HSE06@PBE run on YGaAl2N4 (space group P-42m), uniaxial ε_[001] = +1%, ε⊥ = 0 finished: calculated bandgap energy = 2.99 eV
PET-OMAD-S+D3(BJ) (machine-learned potential) run on 4H-carborundum, biaxially strained by +3% in the (0001) plane finished: energy relative to the unstrained structure = 31.76 meV per atom, ⟨σ∥⟩ (tension positive) = 15.74 GPa